We ran PBEsol+D3(BJ) on Au2AsPO8 (space group C2) (remark: doubtful: it includes the strain energy of another functional's geometry) and found that its mixing enthalpy with respect to C2/c AuPO4 and C2/c AuAsO4 is 3.624 meV/atom.
When the (10-11) surface of Fe3GaAl (space group R-3m) (8.3 Å film) is calculated with PBEsol, the mean nearest-neighbour (NN) spacing is 2.384 Å, the vertical distance between the film's topmost and bottommost nuclei is 7.274 Å and the smallest interatomic separation is 2.299 Å.
When the neutral chlorine vacancy (2-fold site) in a sheet of ZnLiCl3 (40-atom cell) is calculated with r2SCAN (remark: doubtful), the E_vac − E_CBM is 4.91 eV.
When Cd2OS (010) (space group Cm) (9.7 Å film) is calculated with r2SCAN+D3(BJ), the specific surface energy is 0.72 J/m2.
We ran r2SCAN on InSbTe2 (11-20) (space group R3m) (6.4 Å film) and found that its specific surface energy is 0.27 J/m2.
We ran DD-r2SCANH on a lead atom occupying an aluminum lattice site in paraelectric barium monoaluminate (25% Pb) and found that its theoretical energy of the lowest unoccupied state relative to the highest occupied state is 2.722 eV, its net spin magnetic moment per cell is 1 Bohr magnetons and its maximum local spin moment is 0.228 Bohr magnetons.
When the neutral tin vacancy (site 4 of 4) in Sn4GeSi7 (space group Cm) (36-atom cell, from the pure elements) is calculated with LDA (remark: doubtful: it includes the strain energy of another functional's geometry), the defect formation enthalpy ΔHf is 1.00 eV.
We ran HSE06+D3(BJ) on Th2S2SeH2 (space group R-3m) and found that its average electron effective mass is 0.62 m0.
When a (101) film of MnFe2Al3 (about 8 Å thick ({310} on the underlying cubic axes), with Cd for the outermost Al) is calculated with AM05, the work function φ is 3.79 eV.
When Pb3TiCa2O10 (space group P-1) is calculated with r2SCAN, the average electron effective mass is 0.33 m0.
We ran r2SCAN+D4 on ZnCu6Au5 (001) (space group Immm) (17.7 Å film) and found that its work function φ is 4.76 eV.
When a sheet of P2S3 (diphosphorus trisulfide) (space group Pmn2_1) (3 layers) is calculated with HSE12s, the E_vac − E_CBM is 3.34 eV.
When CoMn2 (space group I4_1/amd) is calculated with PBEsol (remark: not the ground state; doubtful), the incompressibility is 198 GPa.
When ordered PbS0.6Se0.4 (space group I4/mmm) is calculated with PBEsol, the formation energy from the elements is -0.55 eV/atom.
When the (11-20) surface of Pt3Ag (space group R-3m) (8.3 Å film) is calculated with PBEsol, the work function φ is 5.10 eV.
We ran Hartree-Fock on a calcium atom occupying a sodium lattice site (site 1 of 2) in RhInNa2O4 (space group P2/m) (1 in 8) and found that its net spin magnetic moment per cell is 1 Bohr magnetons and its maximum local spin moment is 0.838 Bohr magnetons.